Task: estimate the PBE+D3(BJ) result for LiCu₄PSb₂ (P4/mmm, no. 123).
Answer: density of states within about 0.2 eV of the Fermi level 0.407 states/eV per atom